Simulation summary

K2Ge2H4ICl (Pm) was studied in r²SCAN, where its mean first-shell distance ⟨R⟩ for the H site equals 1.603 angstrom.